crystal; symmetry; case; functional; remark; result
Pd5AgS; P4/mmm, no. 123; -; HISS; without LO-TO splitting; ω_max(Γ) 272 cm⁻¹
CdZn5Se2Te4; P3m1, no. 156; -; LDA; -; theoretical lowest direct band-gap energy E_dir 0.596 eV
Lu2S2Te; Immm; on the lattice of Sc2S2Te; DD-r2SCANH; -; theoretical lowest direct band-gap energy E_dir 2.726 eV
La2AuAl7; P4mm, no. 99; -; r2SCAN+rVV10; -; mean atomic volume 20.8 Å³/atom